formula	symmetry	case	theory	remark	result
amorphous In-Ga-Zn-O (In:Ga:Zn = 1:2:1)	-	O atom (bonded to 2 In and 2 Zn; 3.99 Å from the defect) at an O vacancy with one H 2.3 Å away (charge -1; as H on metal; the missing O was bonded to 1 In, 2 Ga and 1 Zn; the metals nearest to the vacant site are Ga at 1.6 Å, In at 1.7 Å, Ga at 2.5 Å, Zn at 2.6 Å and In at 3.7 Å)	r2SCAN	not checked against measurements; a learned potential made the glass; metals trap two of the electrons, and in HSE06 such forms are almost never as stable as charge +1; without the cell's charged background, about 0.2 eV higher per unit of positive charge; with the core hole its sign may differ	initial-state O 1s binding-energy shift (relative to its element's mean in the defect-free film) -0.35 eV; initial-state O 1s binding-energy shift (relative to the same atom without the defect) -0.24 eV
w-AlN(0001) parallel-plate capacitor (RhAl(110) plates, shorted, V = 0)	-	8 cation planes thick, CsCl-type RhAl strained to fit the film, abrupt single-domain model, polarized from bottom to top, with one N moved from the film's outermost layer into the electrode at the bottom interface, one per 83 Å², neutral cell, planes counted from the interface that the polarization points away from	r²SCAN+rVV10	not checked against measurements; the electrode is strained by up to 6.4%; an electrode reconstructed	mean cation Bader charge in cation plane 1 2.35 e; mean cation Bader charge in cation plane 2 2.40 e; mean cation Bader charge in cation plane 3 2.40 e; mean cation Bader charge in cation plane 4 2.40 e; mean cation Bader charge in cation plane 5 2.40 e; mean cation Bader charge in cation plane 6 2.40 e
SiH2Cl2 adsorbed on bare Ge(111), with adatoms and rest atoms (2×2)	-	coverage 0.60 per nm², reacted: split into SiH2Cl (on Ge) and Cl (on Ge), 1 Si-Cl bond opened	HSE06-D3//r²SCAN+rVV10	the same calculation in r2SCAN+rVV10 missed its lab check; other products may be lower	reactive adsorption energy from the gas (negative if exothermic) -1.45 eV
cleavage of CCCC(CF2)O* into CCCC(CF)O* and F* on the Al/Cu-terminated (101) surface of θ-phase CuAl2	-	-	r²SCAN+rVV10//rev-vdW-DF2	not checked against measurements; the surface itself rearranges	reaction energy (each species adsorbed separately) -1.51 eV
hexagonal GaN	-	Au incorporated on the Ga sublattice, charge -1, spin 1/2, about C3v symmetry, nucleus: Au with 4 N at 2.15 to 2.22 Å, part of the defect and with the most spin	PBEsol on HSE06 geometries	-	net spin on the atom (in its Voronoi cell) 0.370 electrons
acetylacetonate adsorbates on platinum (111)	-	1.69 nm² cell, acac: acetylacetonate	rev-vdW-DF2	-	work function (2.4 per nm²) 3.99 eV; mean Bader charge per adsorbate (2.4 per nm²) -0.42 e; work function (3.0 per nm²) 3.83 eV; mean Bader charge per adsorbate (3.0 per nm²) -0.24 e; work function (3.5 per nm²) 4.37 eV; mean Bader charge per adsorbate (3.5 per nm²) -0.21 e
O-vacancy–F complex near the SiO2/Si0.75Ge0.25(001) interface (Si0.75Ge0.25 strained to Si)	-	at a depth of 0.3 Å in the Si0.75Ge0.25 from interface 1	r2SCAN	one site in one model; the same calculation in HSE06 missed its lab check	transition level above valence band of Si0.75Ge0.25 (+1/-1) 0.41 eV
NiAl	Pm-3m	randomly placed B atoms on Al sites, 6.1 per 100 lattice sites, or 12% of the Al sites	PBEsol	many defects may have changed form on relaxing	density 6.10 g/cm³; volume change from the perfect crystal with as many sites (uncertain by 0.5 points or more) -2.6 %
TiC	Fm-3m	N trapped at a vacancy of Ti, N next to 5 Ti, host C displaced off the lattice sites, including the vacancy's formation, N taken from N2 gas, removed Ti referred to the pure element	PBEsol on rescaled r²SCAN geometries	not checked against measurements	solution energy (without zero-point energy) 3.63 eV; solution energy (with zero-point energy from r2SCAN) 3.65 eV
(111) face of bare iridium	-	ordered monolayer of the carboxylic acid C12H24O3 (R-COOH → RCOO* + ½ H2, R = 11-hydroxyundecyl), 5.24 molecules per square nanometre, with 1 in the computational cell	optB88-vdW on rev-vdW-DF2 geometries	not checked against measurements; noisy by about 0.05 eV	work function of the uncoated surface 5.77 eV
protonolysis reaction W(OH)3Cl2(g) + H2O(g) → W(OH)4Cl(g) + HCl(g)	-	-	transition-state theory with Eckart tunneling on ωB97M-V//ωB97X-D3(BJ)	this method missed its lab check on rates; a structure keeps a stray imaginary mode; strong spin-orbit coupling is left out	log10 of the reaction probability per collision (100 °C, high-pressure limit) -6.3; log10 of the reaction probability per collision (200 °C, high-pressure limit) -5.9; log10 of the reaction probability per collision (300 °C, high-pressure limit) -5.6; log10 of the reaction probability per collision (400 °C, high-pressure limit) -5.4
HCOOH* → HCO* + OH* on molybdenum(321) with a preadsorbed acac layer of 1.8 acac per nm²	-	1.67 nm² cell, acac: acetylacetonate	optB88-vdW//rev-vdW-DF2	not checked against measurements; the layer has a lower arrangement that the search missed	reaction energy (each species adsorbed separately) -1.83 eV
interstitial O near the interface of orthorhombic Hf0.5Zr0.5O2(100) on amorphous SiO2	-	0.4 Å into the orthorhombic Hf0.5Zr0.5O2 from interface 1, bonded to 1 Hf + 2 O at charge +2, bonded to 1 Hf + 1 Si + 1 Zr at charge -2	TASK	one site in one model; its depth differs with its charge; the same calculation in HSE06 missed its lab check	transition level above valence band of orthorhombic Hf0.5Zr0.5O2 (+2/+1) 0.13 eV
AlV2C	P6_3/mmc	Cr incorporated on the vanadium sublattice	optB86b-vdW on r²SCAN geometries	not checked against measurements	solution energy (against bulk Cr and bulk V) 0.73 eV
Si on Ru's site in amorphous Ru80P20	-	mean over sites	r2SCAN	not checked against measurements; a learned potential made the glass; sites were chosen for an easy hop of the host's atom	binding energy to a neighbouring Ru vacancy (positive if they attract) 0.15 eV; barrier to hop into a neighbouring Ru vacancy 0.68 eV
Y-doped antipolar orthorhombic Pbca Hf0.75Zr0.25O2 with 12.5% Y on the cation sites and 3.12% charge-compensating O vacancies on the O sites	-	no applied stress, one SQS realization with cell contents Hf21Zr7Y4O62	r²SCAN+rVV10	-	volume per cation site 33.92 Å³